Relaxed structures from a DFT study of interstitial N near the interface of SiO2 on Si3N4

They can include metastable forms and reference structures, such as a clean host or a free molecule. Learned potentials proposed many of the starting structures, and made any amorphous part.

A periodic cell (H11N82O75Si97, net moment 1 μB), relaxed in r2SCAN:
265
Lattice="11.3 0 0 0 11.3 0 0.0291 0.0511 25.4063" pbc="T T T"
O 6.319 10.169 0.137
Si 6.887 8.65 0.238
N 1.808 6.492 0.325
Si 3.224 9.761 0.307
O 10.515 10.608 0.309
O 9.011 5.913 0.361
N 10.731 7.88 0.399
Si 9.633 2.265 0.676
O 4.999 5.954 0.789
N 4.199 8.393 0.804
O 11.09 2.956 0.916
N 1.684 9.288 0.865
Si 1.16 2.025 1.05
Si 6.128 4.826 1.079
N 3.788 11.174 1.086
N 8.308 3.115 1.281
Si 3.486 3.842 1.308
Si 5.521 10.936 1.28
Si 10.025 6.633 1.396
N 6.276 1.064 1.611
O 2.567 2.55 1.654
N 5.095 3.535 1.716
N 9.268 0.882 1.821
N 6.646 7.988 1.823
Si 1.537 6.146 1.946
Si 10.626 11.138 1.875
N 11.217 5.517 1.982
Si 7.783 1.616 2.073
N 0.68 0.896 2.212
N 2.724 4.974 2.319
N 7.119 5.302 2.423
Si 5.044 8.435 2.367
Si 1.312 9.203 2.562
Si 5.527 2.181 2.72
Si 8.046 3.912 2.796
N 10.988 9.779 2.84
N 5.218 10.074 2.796
Si 7.41 6.943 2.945
N 9.167 7.115 2.894
H 10.275 9.064 2.947
Si 3.766 11.036 2.877
N 1.484 7.552 3.06
N 7.084 2.569 3.412
Si 10.994 4.617 3.435
H 3.641 6.898 3.46
N 2.392 10.195 3.493
N 4.313 1.282 3.62
N 0.893 3.43 3.726
N 9.508 3.845 3.72
N 4.423 7.496 3.679
Si 0.715 1.7 3.83
Si 2.397 4.251 3.836
H 9.725 1.837 4.093
N 10.477 1.279 4.463
Si 9.672 6.707 4.532
N 11.177 5.988 4.63
N 6.847 7.375 4.58
N 2.438 5.68 4.716
Si 1.352 6.922 4.709
N 1.969 1.143 4.899
N 3.443 3.529 4.981
Si 3.534 1.867 5.093
N 8.457 5.532 5.119
Si 1.906 10.714 5.085
H 7.436 2.425 5.237
Si 5.26 7.206 5.152
Si 9.054 3.993 5.448
N 0.344 10.398 5.661
Si 10.297 0.297 5.794
N 9.284 7.759 5.848
Si 7.803 6.827 5.923
N 8.111 2.669 5.971
Si 3.319 4.99 5.95
N 4.885 5.658 6.013
N 1.85 7.699 6.199
N 3.1 10.129 6.202
H 5.608 10.688 6.263
N 8.943 10.656 6.293
H 10.881 4.95 6.387
N 10.2 4.246 6.648
N 5.079 8.269 6.552
N 4.214 1.521 6.653
Si 3.363 8.51 6.782
Si 9.315 9.056 6.903
Si 4.354 11.105 6.881
N 10.754 0.815 7.337
N 2.272 5.155 7.351
Si 5.819 5.249 7.421
N 7.02 6.54 7.399
Si 0.382 10.611 7.368
Si 7.522 2.448 7.57
N 6.113 3.523 7.629
Si 1.814 6.781 7.725
N 7.721 9.136 7.774
Si 8.038 10.869 7.789
N 6.843 0.826 7.906
Si 6.34 8.119 7.859
N 10.781 9.265 7.946
Si 4.712 2.539 8.048
N 1.657 0.17 8.139
Si 10.277 3.731 8.242
N 0.615 3.107 8.263
N 3.162 7.665 8.305
Si 0.544 1.448 8.447
N 8.97 2.64 8.554
Si 1.97 4.038 8.608
N 4.289 10.784 8.6
N 4.912 5.512 8.83
N 3.307 3.09 8.858
N 0.572 6.943 8.931
Si 5.694 0.336 9.194
Si 0.256 8.598 9.305
N 8.904 11.137 9.262
Si 4.28 6.974 9.423
Si 2.683 10.883 9.357
N 5.596 8.11 9.456
N 10.215 4.823 9.558
H 5.259 4.941 9.593
Si 9.456 1.428 9.714
N 5.159 1.843 9.653
N 1.726 9.517 9.872
N 11.156 1.244 10.057
N 1.682 4.816 10.123
H 9.339 4.843 10.059
Si 0.221 5.721 10.175
N 6.436 10.609 10.298
Si 3.648 2.276 10.37
N 2.624 0.88 10.568
Si 8.012 11.137 10.709
Si 5.793 9.106 10.832
H 8.778 7.093 10.931
N 10.894 8.713 10.886
N 8.397 1.547 11.049
N 3.812 6.447 11.009
Si 1.021 0.956 11.321
Si 2.861 4.983 11.331
Si 1.155 9.253 11.475
N 3.622 3.444 11.689
Si 9.933 7.557 11.715
N 11.111 6.252 11.798
N 4.366 9.126 11.876
O 6.91 8.663 11.955
Si 3.697 7.58 12.293
N 0.935 10.748 12.251
N 8.483 10.723 12.317
N 0.91 2.317 12.371
N 1.983 8.009 12.425
Si 8.672 1.118 12.657
O 2.154 5.397 12.755
Si 1.074 6.606 12.918
O 5.535 4.589 13.013
Si 7.246 9.859 13.039
N 5.906 10.99 13.059
O 10.11 1.344 13.23
Si 4.345 3.488 13.293
N 9.516 8.158 13.265
Si 4.456 10.152 13.31
H 10.042 9.005 13.464
O 3.172 11.085 13.571
O 7.601 1.705 13.723
O 4.991 2.095 13.734
N 4.606 6.959 13.719
Si 1.591 10.806 13.82
Si 0.132 1.985 13.889
Si 5.957 5.867 13.922
O 7.413 6.651 13.884
Si 6.161 1.058 14.041
O 0.7 6.889 14.488
Si 8.353 7.873 14.489
O 0.944 0.745 14.597
O 3.366 3.797 14.623
N 7.431 9.334 14.672
O 1.305 9.483 14.699
O 0.854 3.368 14.796
N 4.708 9.442 14.884
N 10.72 2.868 15.227
Si 4.41 7.815 15.205
O 6.139 5.107 15.359
Si 1.404 8.038 15.421
O 6.163 0.404 15.535
Si 2.247 3.414 15.736
O 2.916 7.568 15.731
Si 6.133 10.054 15.652
O 9.141 7.688 15.893
O 5.522 7.343 16.315
O 2.458 1.94 16.397
Si 6.291 5.96 16.721
O 1.745 4.554 16.807
Si 10.5 2.256 16.859
O 10.495 5.735 16.92
O 0.791 8.222 16.904
O 8.936 1.903 17.016
Si 9.291 6.78 17.222
O 0.118 0.986 17.256
O 7.795 6.122 17.316
O 6.039 9.811 17.259
Si 1.712 0.88 17.454
O 1.993 10.557 17.5
Si 0.332 4.826 17.633
O 5.458 5.154 17.802
O 10.945 3.394 17.903
Si 1.227 9.234 18.111
O 7.021 0.611 18.351
Si 8.058 1.819 18.384
O 4.639 2.842 18.381
O 7.247 3.213 18.576
O 9.639 7.549 18.622
Si 5.904 10.783 18.555
O 11.111 9.721 18.736
O 4.492 0.241 18.761
O 2.274 1.497 18.847
Si 5.796 3.915 18.761
O 0.61 5.459 19.072
Si 3.851 1.665 19.171
O 2.092 8.386 19.222
Si 9.99 8.859 19.532
O 9.086 1.474 19.581
O 8.586 9.607 19.773
O 6.083 9.929 19.926
O 5.765 4.612 20.213
O 3.88 6.595 20.226
Si 2.571 7.525 20.536
Si 0.799 5.109 20.639
O 3.971 2.163 20.701
O 1.872 3.89 20.712
Si 7.405 9.895 20.857
O 10.623 8.746 21.038
Si 9.018 1.029 21.14
Si 4.873 5.633 21.101
O 1.433 6.52 21.161
O 7.7 0.097 21.447
O 10.705 4.648 21.373
O 10.27 0.084 21.538
Si 3.15 3.291 21.519
O 2.983 8.564 21.721
O 9.013 2.466 21.897
O 4.012 4.582 21.998
O 5.84 6.563 21.974
O 7.291 8.766 22.018
Si 10.858 9.982 22.102
O 1.135 10.294 22.338
Si 10.055 3.584 22.454
O 2.649 2.48 22.797
Si 6.842 7.444 22.877
O 11.274 2.688 23.002
Si 2.222 9.266 22.956
O 8.122 6.524 23.281
O 10.144 9.504 23.47
Si 1.401 2.944 23.679
O 9.296 4.313 23.69
O 1.45 4.628 23.741
O 1.312 8.189 23.772
O 3.689 6.568 23.989
O 3.236 9.894 24.065
Si 8.331 5.383 24.432
N 6.124 7.812 24.388
Si 2.551 5.521 24.56
H 9.53 1.822 24.715
O 1.509 1.876 24.895
O 6.914 4.796 25.009
Si 4.712 7.192 25.123
Si 9.975 9.291 25.062
O 3.368 4.255 25.164
O 8.456 8.906 25.328
Si 1.091 8.014 25.361

A periodic cell (H11N82O75Si97, charge -3), relaxed in r2SCAN:
265
Lattice="11.3 0 0 0 11.3 0 0.0291 0.0511 25.4063" pbc="T T T"
O 6.307 10.139 0.122
Si 6.865 8.612 0.221
O 9.033 5.862 0.334
N 1.799 6.467 0.345
Si 3.211 9.717 0.278
O 10.496 10.578 0.306
N 10.716 7.858 0.424
Si 9.63 2.26 0.677
O 5.004 5.922 0.782
N 4.187 8.36 0.805
O 11.079 2.957 0.935
N 1.673 9.264 0.859
Si 1.149 2.022 1.028
Si 6.138 4.8 1.072
N 3.78 11.139 1.057
N 8.307 3.104 1.295
Si 3.482 3.831 1.311
Si 5.512 10.914 1.263
Si 10.012 6.602 1.396
N 6.274 1.042 1.603
O 2.559 2.535 1.637
N 5.095 3.514 1.711
N 9.262 0.866 1.805
N 6.63 7.963 1.815
Si 10.625 11.126 1.866
N 11.212 5.506 2.004
Si 1.534 6.132 1.966
Si 7.781 1.6 2.073
N 0.68 0.885 2.192
N 2.723 4.957 2.332
N 7.118 5.286 2.425
Si 5.034 8.417 2.367
Si 1.313 9.194 2.564
Si 5.524 2.16 2.717
Si 8.045 3.897 2.812
N 10.988 9.77 2.836
N 5.21 10.061 2.779
N 9.157 7.11 2.885
H 10.277 9.051 2.929
Si 3.758 11.026 2.868
Si 7.401 6.932 2.951
N 1.49 7.546 3.069
N 7.079 2.547 3.41
Si 10.987 4.624 3.466
H 3.627 6.905 3.489
N 2.39 10.189 3.495
N 4.31 1.273 3.615
N 0.886 3.428 3.739
N 9.496 3.856 3.749
N 4.42 7.495 3.69
Si 0.716 1.692 3.823
Si 2.394 4.247 3.856
H 9.741 1.885 4.122
N 10.472 1.262 4.429
Si 9.67 6.743 4.539
N 11.173 6.013 4.638
N 6.84 7.398 4.572
N 2.432 5.678 4.726
Si 1.361 6.933 4.733
N 1.977 1.145 4.883
N 3.448 3.534 4.991
Si 3.54 1.869 5.114
N 8.452 5.579 5.113
Si 1.914 10.718 5.102
Si 5.26 7.225 5.173
H 7.425 2.461 5.263
Si 9.038 4.043 5.482
N 0.35 10.405 5.664
Si 10.302 0.314 5.795
N 9.283 7.813 5.842
Si 7.804 6.876 5.928
N 8.095 2.722 5.991
Si 3.323 5.005 5.971
N 4.89 5.674 6.017
N 1.877 7.721 6.204
N 3.118 10.16 6.216
N 8.939 10.703 6.315
H 10.847 5.038 6.418
H 5.585 10.699 6.408
N 5.094 8.292 6.558
N 4.209 1.552 6.673
N 10.173 4.33 6.679
Si 3.382 8.545 6.803
Si 9.32 9.109 6.924
Si 4.321 11.149 6.984
N 10.791 0.875 7.291
N 2.29 5.198 7.366
Si 5.821 5.287 7.446
N 7.026 6.579 7.398
Si 0.396 10.66 7.383
Si 7.518 2.491 7.606
N 6.104 3.564 7.652
Si 1.837 6.823 7.756
N 7.737 9.176 7.785
Si 8.039 10.925 7.849
N 6.83 0.883 7.932
Si 6.361 8.164 7.891
N 10.792 9.312 7.959
N 1.682 0.221 8.132
Si 4.708 2.574 8.099
N 0.618 3.17 8.241
Si 10.277 3.791 8.271
N 3.185 7.716 8.322
Si 0.563 1.502 8.432
N 8.971 2.701 8.554
Si 1.974 4.082 8.635
N 4.256 10.866 8.699
N 4.928 5.582 8.848
N 3.301 3.128 8.87
N 0.585 6.989 8.937
Si 5.703 0.394 9.272
Si 0.267 8.653 9.34
N 8.896 11.213 9.288
Si 4.316 7.051 9.462
N 5.634 8.186 9.48
Si 2.619 11.006 9.467
N 10.217 4.897 9.578
H 5.251 4.998 9.612
Si 9.469 1.495 9.737
N 5.135 1.898 9.701
N 1.714 9.583 9.896
N 11.159 1.268 9.965
N 1.712 4.87 10.143
H 9.493 4.667 10.247
Si 0.244 5.772 10.203
N 6.505 10.696 10.343
Si 3.601 2.328 10.432
N 2.484 1.023 10.659
Si 8.097 11.28 10.835
N 10.908 8.74 10.911
Si 5.878 9.189 10.886
N 3.859 6.515 11.028
H 8.803 7.111 11.005
N 8.587 1.612 11.152
Si 2.915 5.043 11.353
Si 0.672 1.033 11.476
Si 1.168 9.305 11.517
N 3.667 3.525 11.694
N 11.149 6.287 11.816
Si 9.961 7.59 11.771
N 4.446 9.182 11.905
O 7.039 8.752 11.954
Si 3.746 7.652 12.324
N 0.941 10.772 12.304
N 2.019 8.037 12.398
N 8.685 10.792 12.368
N 10.978 1.899 12.538
O 2.213 5.449 12.764
Si 9.187 1.225 12.862
Si 1.125 6.638 12.928
O 5.617 4.677 12.967
Si 7.412 9.952 13.056
N 6.028 11.026 13.055
Si 4.456 3.538 13.299
N 9.599 8.177 13.334
Si 4.549 10.238 13.34
O 7.711 1.878 13.494
H 10.087 9.052 13.511
O 5.112 2.112 13.581
O 3.213 11.107 13.56
N 4.646 7.033 13.746
Si 6.369 1.172 13.928
Si 6.004 5.931 13.915
O 7.448 6.726 13.855
Si 1.622 10.838 13.879
O 1.423 2.925 14.067
Si 11.278 1.993 14.303
O 9.814 1.046 14.381
O 0.767 6.881 14.492
Si 8.392 7.909 14.527
O 3.642 3.856 14.681
O 1.43 9.429 14.654
N 7.521 9.39 14.684
O 0.918 0.619 14.768
N 4.799 9.519 14.913
Si 4.464 7.894 15.243
O 6.21 5.176 15.345
Si 2.252 3.256 15.397
Si 1.459 8.027 15.428
O 6.322 0.518 15.455
Si 6.244 10.18 15.619
N 10.807 2.997 15.684
O 2.979 7.62 15.789
O 9.084 7.659 15.962
O 2.501 1.855 16.299
O 5.535 7.375 16.372
O 1.619 4.346 16.46
Si 6.269 5.964 16.745
O 10.301 5.532 16.767
Si 10.296 2.051 16.942
O 0.75 8.205 16.863
O 8.758 1.525 17.107
Si 0.066 4.303 17.133
Si 9.269 6.65 17.221
O 6.134 9.927 17.234
O 0.041 0.843 17.316
Si 1.65 0.858 17.305
O 7.725 6.128 17.43
O 1.974 10.52 17.432
O 5.407 5.082 17.752
Si 1.201 9.228 18.047
O 10.572 3.18 18.105
O 4.66 2.731 18.364
Si 7.977 1.753 18.474
O 7.254 3.209 18.576
O 9.691 7.42 18.628
Si 5.819 10.748 18.591
O 6.821 0.675 18.682
O 2.211 1.466 18.735
Si 5.773 3.851 18.712
O 0.585 5.102 18.653
O 4.36 0.109 18.772
O 11.095 9.651 18.751
Si 3.768 1.588 19.091
O 2.103 8.384 19.145
Si 9.982 8.755 19.501
O 9.014 1.411 19.671
O 8.559 9.491 19.753
O 6.026 9.804 19.913
O 5.716 4.559 20.174
Si 0.675 4.915 20.219
O 3.844 6.547 20.16
Si 2.465 7.402 20.39
O 3.876 2.077 20.643
O 1.772 3.762 20.612
O 1.279 6.361 20.789
Si 7.367 9.793 20.812
Si 4.804 5.569 21.038
O 10.581 8.68 21.043
Si 8.954 0.942 21.194
O 10.618 4.504 21.152
Si 3.053 3.227 21.415
O 7.67 11.257 21.491
O 10.233 11.327 21.594
O 2.828 8.359 21.687
O 3.903 4.533 21.911
O 8.94 2.365 21.988
O 5.76 6.465 21.987
O 7.237 8.667 21.984
Si 10.822 9.911 22.09
Si 10.018 3.544 22.332
O 1.103 10.212 22.346
O 2.606 2.471 22.761
Si 6.779 7.368 22.845
Si 2.168 9.14 22.918
O 11.242 2.688 22.951
O 8.079 6.489 23.273
O 10.124 9.434 23.478
Si 1.359 2.941 23.629
O 9.306 4.318 23.6
O 1.412 4.615 23.766
O 1.254 8.104 23.781
O 3.663 6.54 23.997
O 3.205 9.77 24.029
Si 8.343 5.341 24.395
N 6.097 7.776 24.375
Si 2.523 5.494 24.563
H 9.534 1.843 24.707
O 1.465 1.885 24.869
O 6.931 4.756 25.008
Si 4.694 7.159 25.121
Si 9.958 9.255 25.063
O 3.362 4.242 25.17
O 8.44 8.868 25.344
Si 1.069 7.978 25.374

A periodic cell (H11N82O75Si97, charge -1), relaxed in r2SCAN:
265
Lattice="11.3 0 0 0 11.3 0 0.0291 0.0511 25.4063" pbc="T T T"
O 6.31 10.156 0.133
Si 6.872 8.633 0.238
N 1.794 6.48 0.343
Si 3.216 9.737 0.296
O 10.5 10.6 0.32
O 8.981 5.924 0.371
N 10.715 7.872 0.419
Si 9.625 2.261 0.691
O 4.985 5.945 0.811
N 4.191 8.379 0.813
O 11.085 2.947 0.923
N 1.674 9.276 0.861
Si 1.154 2.015 1.055
Si 6.113 4.819 1.108
N 3.782 11.156 1.071
N 8.307 3.114 1.306
Si 3.474 3.833 1.327
Si 5.515 10.929 1.275
Si 10.008 6.625 1.41
N 6.27 1.059 1.615
O 2.558 2.538 1.666
N 5.084 3.528 1.74
N 9.258 0.874 1.828
N 6.637 7.977 1.827
Si 10.617 11.134 1.886
N 11.2 5.51 1.997
Si 1.523 6.138 1.964
Si 7.777 1.611 2.088
N 0.677 0.885 2.214
N 2.708 4.965 2.334
N 7.11 5.295 2.447
Si 5.038 8.429 2.375
Si 1.307 9.198 2.565
Si 5.521 2.169 2.734
Si 8.04 3.905 2.824
N 10.983 9.771 2.843
N 5.213 10.071 2.791
N 9.16 7.117 2.904
Si 3.76 11.031 2.874
Si 7.404 6.941 2.96
H 10.272 9.055 2.952
N 1.48 7.549 3.069
N 7.077 2.557 3.429
Si 10.985 4.617 3.459
H 3.637 6.9 3.48
N 2.39 10.19 3.49
N 4.308 1.274 3.626
N 0.884 3.427 3.743
N 4.423 7.496 3.692
Si 0.715 1.693 3.836
N 9.5 3.844 3.751
Si 2.388 4.249 3.857
H 9.732 1.863 4.114
N 10.47 1.26 4.44
Si 9.672 6.72 4.545
N 11.176 5.995 4.641
N 6.847 7.388 4.586
N 2.438 5.681 4.729
Si 1.356 6.927 4.727
N 1.971 1.14 4.899
N 3.441 3.53 4.994
Si 3.535 1.866 5.11
N 8.455 5.549 5.126
Si 1.915 10.71 5.09
Si 5.264 7.211 5.168
H 7.444 2.425 5.286
Si 9.05 4.015 5.484
N 0.35 10.382 5.651
Si 10.303 0.29 5.783
Si 7.806 6.847 5.933
N 9.285 7.78 5.854
N 8.123 2.685 6.008
Si 3.326 4.997 5.966
N 4.895 5.661 6.02
N 1.863 7.711 6.207
N 3.129 10.138 6.191
H 5.621 10.699 6.304
N 8.944 10.672 6.308
H 10.855 4.999 6.437
N 5.092 8.277 6.56
N 4.224 1.535 6.665
N 10.177 4.291 6.693
Si 3.376 8.526 6.791
Si 9.32 9.075 6.919
Si 4.362 11.121 6.912
N 10.782 0.837 7.293
N 2.288 5.176 7.365
Si 5.83 5.264 7.438
N 7.028 6.559 7.405
Si 0.396 10.625 7.362
Si 7.54 2.464 7.617
N 6.127 3.542 7.654
Si 1.827 6.799 7.743
N 7.736 9.156 7.795
Si 8.047 10.895 7.82
N 6.848 0.849 7.925
Si 6.354 8.139 7.872
N 10.784 9.29 7.955
N 1.698 0.18 8.091
Si 4.724 2.555 8.075
N 0.629 3.133 8.249
Si 10.285 3.751 8.281
N 3.174 7.691 8.314
Si 0.58 1.462 8.4
N 8.985 2.651 8.608
Si 1.981 4.057 8.626
N 4.3 10.808 8.63
N 4.926 5.544 8.84
N 3.322 3.114 8.873
N 0.576 6.963 8.934
Si 5.709 0.357 9.229
Si 0.264 8.625 9.32
N 8.893 11.189 9.295
Si 4.296 7.006 9.437
Si 2.673 10.931 9.378
N 5.615 8.143 9.461
N 10.212 4.866 9.581
H 5.254 4.965 9.605
N 5.168 1.867 9.681
Si 9.539 1.437 9.757
N 1.723 9.55 9.874
N 11.212 1.189 9.952
N 1.698 4.849 10.132
H 9.47 4.657 10.235
Si 0.232 5.748 10.194
N 6.481 10.653 10.336
Si 3.645 2.3 10.403
N 2.602 0.926 10.576
Si 5.825 9.137 10.842
Si 8.074 11.185 10.781
N 10.896 8.736 10.895
N 3.83 6.473 11.013
H 8.781 7.115 10.978
N 8.661 1.537 11.213
Si 0.948 1.04 11.34
Si 2.877 5.011 11.343
Si 1.154 9.302 11.487
N 3.652 3.494 11.701
Si 9.944 7.586 11.743
N 11.128 6.284 11.813
N 4.396 9.134 11.868
O 6.93 8.671 11.963
N 0.597 2.303 12.309
Si 3.712 7.603 12.297
N 0.913 10.789 12.252
N 2.001 8.045 12.418
N 8.509 10.699 12.368
O 2.183 5.445 12.764
Si 8.763 1.051 12.851
Si 1.095 6.645 12.925
O 5.619 4.624 12.994
Si 7.242 9.865 13.058
N 5.919 10.999 13.055
Si 4.402 3.55 13.303
N 9.547 8.191 13.301
Si 4.477 10.155 13.297
H 10.073 9.041 13.493
O 3.208 11.092 13.489
O 7.539 1.787 13.639
O 4.959 2.101 13.688
N 4.63 6.981 13.729
Si 1.627 10.882 13.789
Si 0.449 2.219 13.916
Si 6 5.902 13.92
O 7.447 6.702 13.893
Si 6.147 1.091 14.01
O 9.844 0.807 14.064
O 0.712 6.955 14.484
Si 8.365 7.932 14.51
O 1.17 0.875 14.586
N 10.195 2.103 14.708
O 1.04 3.509 14.688
O 3.566 3.939 14.688
N 7.412 9.365 14.689
O 1.337 9.558 14.677
N 4.706 9.466 14.89
Si 4.415 7.836 15.215
O 6.207 5.145 15.354
Si 1.412 8.117 15.402
O 6.156 0.449 15.517
Si 2.307 3.532 15.661
O 2.914 7.616 15.736
Si 6.12 10.103 15.655
O 9.105 7.821 15.943
O 5.514 7.354 16.341
Si 10.233 2.025 16.442
O 2.52 2.063 16.382
Si 6.32 5.982 16.723
O 1.745 4.609 16.797
O 10.57 5.956 16.859
O 0.768 8.337 16.867
O 8.784 1.612 17.023
O 10.593 3.484 16.987
O 0.079 1.086 17.126
Si 9.302 6.872 17.229
Si 1.675 1.005 17.343
O 7.822 6.169 17.33
O 6.019 9.871 17.27
Si 0.204 4.741 17.369
O 1.951 10.67 17.448
O 5.496 5.135 17.785
Si 1.209 9.346 18.064
Si 8.017 1.766 18.427
O 4.67 2.806 18.387
O 6.898 0.642 18.555
O 7.279 3.213 18.57
Si 5.817 10.773 18.606
Si 5.816 3.895 18.747
O 9.646 7.594 18.656
O 11.101 9.792 18.75
O 4.386 0.201 18.8
O 2.214 1.573 18.784
O 0.249 4.892 18.967
Si 3.79 1.669 19.141
O 2.103 8.468 19.145
Si 9.989 8.914 19.539
O 9.065 1.476 19.627
O 8.569 9.637 19.789
O 6.032 9.877 19.952
O 5.743 4.608 20.199
O 3.83 6.583 20.169
Si 2.489 7.494 20.406
Si 0.656 4.968 20.507
O 3.902 2.155 20.68
O 1.796 3.842 20.732
O 1.274 6.459 20.779
Si 7.371 9.879 20.863
O 10.618 8.778 21.046
Si 4.827 5.633 21.057
Si 8.975 1.015 21.177
O 10.631 4.616 21.414
O 7.663 0.072 21.482
Si 3.1 3.283 21.505
O 10.243 0.095 21.587
O 2.842 8.442 21.69
O 8.958 2.436 21.966
O 3.953 4.592 21.955
O 5.777 6.568 21.955
O 7.278 8.736 22.019
Si 10.842 9.993 22.126
O 1.121 10.286 22.375
Si 10.012 3.555 22.497
O 2.639 2.487 22.81
Si 6.804 7.416 22.866
Si 2.178 9.2 22.945
O 11.25 2.671 23.028
O 8.071 6.474 23.273
O 10.128 9.491 23.486
Si 1.383 2.937 23.687
O 9.276 4.288 23.744
O 1.429 4.62 23.766
O 1.262 8.142 23.776
O 3.673 6.55 24.006
O 3.223 9.808 24.045
N 6.107 7.791 24.39
Si 8.301 5.367 24.453
Si 2.534 5.506 24.581
H 9.513 1.816 24.732
O 1.504 1.867 24.902
O 6.891 4.777 25.038
Si 4.698 7.175 25.136
Si 9.961 9.281 25.077
O 3.359 4.243 25.183
O 8.442 8.89 25.332
Si 1.071 7.996 25.373
